Within PBEsol ΔSCF on HSE06 geometries, a Ga atom (bonded to 4 O at 1.86 to 2.02 Å and 1 F at 1.97 Å; bonded to the added F; 2.4 Å into the amorphous InGaZnO4 from the interface) at an O vacancy with added H and F (charge +2; 2.9 Å into the amorphous InGaZnO4 from the interface) in a stack of amorphous SiO2 on amorphous InGaZnO4 (remark: atoms' shifts narrowly missed their lab check; one small model of the interface; includes a wider rearrangement of the stack) is found to have a defect-induced shift in the Ga 2p binding energy of the same atom of 0.77 eV, a contribution of initial-state effects to the gallium 2p XPS shift compared with the same atom without the defect of 0.72 eV and a final-state component of the Ga 2p CLS vs. the same atom in the defect-free cell of 0.05 eV.

Within r²SCAN ΔSCF, a Ga atom (neighbours O at 1.84, 1.86, 1.94, 2.11 and 2.17 Å; nearest metal Ga at 2.87 Å; 3.05 Å from the defect) at an O vacancy (charge +2; the missing O was bonded to 1 In and 2 Ga; nearest metals In at 2.4 Å, Ga at 2.4 Å, Zn at 2.7 Å, Zn at 2.8 Å and Zn at 3.0 Å) in amorphous indium gallium zinc oxide with an atomic ratio of In:Ga:Zn = 1:2:1 (remark: not checked against measurements; a learned potential made the glass; without the cell's charged background, about 0.2 eV higher per unit of positive charge) is found to have a Ga 2p chemical shift in binding energy, referenced to the average of all Ga sites in the defect-free film of 0.07 eV.

The vacancy–vacancy complex (V_{P}–V_{Ga}) in gallium phosphide (charge -2, atom: Ga with 3 P at 2.41 to 2.49 Å and 1 Ga at 2.96 Å, 2.0 Å from the defect) was studied in r²SCAN ΔSCF (remark: such values missed their lab check, which had only other elements; one k-point can split like atoms by about 0.3 eV), where its Ga 2p core-level binding energy shift from the defect-free crystal equals -0.67 eV, its initial-state term of ΔE_B(Ga 2p) (defective minus perfect crystal) equals -0.53 eV and its core-hole screening component of the gallium 2p XPS chemical shift vs. the defect-free crystal equals -0.14 eV.

A Ga atom (neighbours O at 1.88, 1.90, 1.97 and 2.01 Å; H at 1.65 Å; nearest metal Ga at 2.94 Å; 1.65 Å from the defect) at an O vacancy holding one H (charge +1; as H on metal; the missing O was bonded to 2 Ga and 1 Zn; nearest metals Zn at 1.7 Å, Ga at 1.8 Å, Ga at 3.1 Å, Ga at 3.3 Å and Ga at 3.3 Å) in amorphous oxide of Ga and Zn in the atomic ratio 2:1 was studied in r²SCAN ΔSCF (remark: not checked against measurements; a learned potential made the glass; without the cell's charged background, about 0.2 eV higher per unit of positive charge), where its Ga 2p chemical shift in binding energy, referenced to the average of all Ga sites in the defect-free film equals 0.05 eV.

Within LAK ΔSCF on r²SCAN geometries, the metal atom (of those within 4 Å) whose 1s level changes most at an O vacancy (charge +2) in amorphous In-Ga-Zn oxide (In:Ga:Zn = 1:3:2) (remark: not checked against measurements; a learned potential made the glass; without the cell's charged background, about 0.2 eV higher per unit of positive charge; some sites include a lasting rearrangement of the glass) is found to have a Ga 2p ⟨ΔE_b⟩ over 14 Ga sites (zero at the mean Ga binding energy of the film without defects) of 0.57 eV, a lowest Ga 2p binding energy shift among 14 Ga sites with respect to the Ga average in the defect-free film of 0.18 eV, a Ga 2p binding energy minus its mean over Ga atoms in the defect-free film, highest of 14 sites where the atom in question is Ga of 0.89 eV, an In 3d ⟨ΔE_b⟩ over 6 In sites (zero at the mean In binding energy of the film without defects) of 0.33 eV, a lowest In 3d binding energy shift among 6 In sites with respect to the In average in the defect-free film of -0.45 eV and an In 3d binding energy minus its mean over In atoms in the defect-free film, highest of 6 sites where the atom in question is In of 0.86 eV.

Within LAK ΔSCF on r²SCAN geometries, a Ga atom (with a share of the trapped electrons; neighbours O at 1.86, 1.91 and 1.91 Å; nearest metal Zn at 2.57 Å; 1.55 Å from the defect) at an O vacancy (charge 0; the missing O was bonded to 1 Ga and 2 Zn; nearest metals Ga at 1.5 Å, Zn at 1.6 Å, Zn at 1.7 Å, Zn at 3.5 Å and Zn at 3.6 Å) in amorphous oxide of Ga and Zn in the atomic ratio 1:1 (remark: not checked against measurements; a learned potential made the glass) is found to have a Ga 2p chemical shift in binding energy, referenced to the average of all Ga sites in the defect-free film of -0.13 eV.

Within r²SCAN ΔSCF, a Ga atom (neighbours O at 1.81, 1.81, 1.84 and 1.86 Å; nearest metal Ga at 3.16 Å) in amorphous indium gallium zinc oxide with an atomic ratio of In:Ga:Zn = 2:3:1 (defect-free, melt-quenched sample 6) (remark: not checked against measurements; a learned potential made the glass) is found to have a Ga 2p chemical shift in binding energy, referenced to the average of all Ga sites in the defect-free film of 0.15 eV.

Within r²SCAN ΔSCF on HSE06 geometries, a Ga atom (bonded to 3 N at 1.98 to 2.02 Å; 3.0 Å from the defect's centre; 0.6 Å into the GaN from the interface at the Ga face (0001) of GaN) at an O vacancy with added F (charge 0; spin moment 1 μB; 1.0 Å into the amorphous SiO2 from the interface at the Ga face (0001) of GaN) in a stack of SiO2 on the polar faces of GaN (remark: atoms' shifts narrowly missed their lab check; one small model of the interface; the mean of any spin-split line) is found to have a defect-induced shift in the Ga 2p binding energy of the same atom of -0.93 eV.